DFT results

According to r2SCAN+rVV10//rev-vdW-DF2, the bond-breaking step MoOCl4* → MoCl4* + oxygen adatom on molybdenum (110) with a preadsorbed CO density of 5.3 nm⁻² (A = 1.12 nm²) (remark: the same calculation in rev-vdW-DF2 missed its lab check on clean surfaces' barriers; the saddle has no imaginary mode on a rigid slab; the layer rearranges into a higher form than its reference, and a lower one may exist; further bonds break past the saddle) has a transition-state energy relative to that on the clean surface, both referenced to the gas phase of 1.14 eV.